According to DFT (PBEsol), Y$_{2}$LuFeO (P4/mmm) (at p = 15 GPa) (remark: without LO-TO splitting) has a highest phonon wavenumber at q = 0 (without LO–TO splitting) of 563 cm⁻¹. At the HSE06 hybrid DFT level, ZrRh$_{2}$Li (P4/mmm) (shear strain of +1.2% between the [110] and [001] directions) shows a frequency of the lowest Γ-point optical mode (negative values denote imaginary frequencies) of 129.2 cm⁻¹. At the B1WC level, Lu$_{2}$MoO$_{6}$ (I-42m) shows a calculated band-gap energy of 4.96 eV. At the PET-MAD-S 1.6 (machine-learned potential) level, Cd4Hg2Se2TeS3 (C2) (at 4 GPa) shows a volume of 26.4 A^3/atom. According to DFT-LDA, Al4NSb3 (I-42m) (+4.5% uniaxial strain along [110], other dimensions held) has an electronic DOS in a window of about ±0.2 eV centered on the Fermi energy of 0.122 states/eV per atom. According to DFT (PBEsol), CrAg5 (Cmmm) has an E$_{form}$ of 0.21 eV atom⁻¹. At the DFT-LDA level, PtNiCuAl$_{3}$ (P4mm) shows a volume of 12.7 A^3/atom. According to AM05, CdHOBr (P63mc) has an ε$_{∞}$ (isotropic average) of 4.168, a zero-frequency electronic refractive index (directional average) of 2.042 and a signed birefringence (n$_{ε}$ − n$_{ω}$) of -0.108. At the r2SCAN meta-GGA level, Hg2Ag3 (C2/m) (on the lattice of Au2Ag3) shows a frequency of the lowest Γ-point optical mode (negative values denote imaginary frequencies) of 75.44 cm⁻¹. According to r2SCAN meta-GGA, KLiMg$_{3}$O$_{4}$ (Cm) has a calculated min. direct gap of 4.202 eV. According to PBEsol+DMFT, Pt$_{3}$Ni$_{2}$ (C2/m) has a largest long-lived d-shell local moment in the paramagnetic state of 0.350 μB, an instantaneous d-shell moment (maximum over sites) of 1.061 μB and a quasiparticle mass renormalization of 1.574. According to HSE06 hybrid DFT, MnAlF$_{5}$ (Immm) (biaxially strained by +2.4% in the (100) plane, cell otherwise fixed) has a frequency of the lowest Γ-point optical mode (negative values denote imaginary frequencies) of 94.40 cm⁻¹.